beryllium thorium nitride BeThN2 (I-42d, #122) | r2SCAN, of the electrons alone | double refraction: 0.138 | refr. index: 3.029
cesium mercury scandium sulfide CsHgScS3 (Cmcm, #63) | r2SCAN, of the electrons alone, at long wavelengths | double refraction: 0.525 | refr. index: 2.347
Zr2ScO5Br (Pmn21, #31) | r2SCAN, of the electrons alone, at long wavelengths | double refraction: 0.136 | refr. index: 2.109
CaSn2N2 (P-3m1) | r2SCAN, of the electrons alone, at long wavelengths | double refraction: 0.481 | refr. index: 3.050
BiLaO2Te (Cmcm, #63) | r2SCAN, of the electrons alone, at long wavelengths | double refraction: 0.213 | refr. index: 2.873
CsBe2BO3F2 (R32, #155) | r2SCAN, of the electrons alone, at long wavelengths | double refraction: 0.058 | refr. index: 1.505; vs experiment: size of the birefringence = 0.0614 (single crystal, at 546 nm)
La2AsO4N3 (P-1, #2) | r2SCAN, of the electrons alone, at long wavelengths | double refraction: 0.183 | refr. index: 1.880
rubidium lead bromide RbPb2Br5 (I4/mcm, #140) | r2SCAN, of the electrons alone, at long wavelengths | double refraction: 0.260 | refr. index: 2.132
LaAgOS (P4/nmm, #129) | r2SCAN, of the electrons alone | double refraction: 0.077 | refr. index: 2.509
barium iodide BaI2 (P-62m, #189) | r2SCAN, of the electrons alone, at long wavelengths | double refraction: 0.031 | refr. index: 2.035
HfNBr (Pmmn) | r2SCAN, of the electrons alone, at long wavelengths | double refraction: 0.476 | refr. index: 2.217
cesium barium iodide Cs4BaI6 (Immm, #71) | r2SCAN, of the electrons alone | double refraction: 0.020 | refr. index: 1.798
NaBP2O7 (Aem2, #39) | r2SCAN, of the electrons alone, at long wavelengths | double refraction: 0.022 | refr. index: 1.444
BiSbSe2S (P3m1, #156) | r2SCAN, of the electrons alone, at long wavelengths | double refraction: 1.213 | refr. index: 3.844
CaPbCl4 (P4/mmm) | r2SCAN, of the electrons alone, at long wavelengths | double refraction: 0.008 | refr. index: 1.912
HgIn4P4S (R3m) | r2SCAN, of the electrons alone, at long wavelengths | double refraction: 0.046 | refr. index: 3.081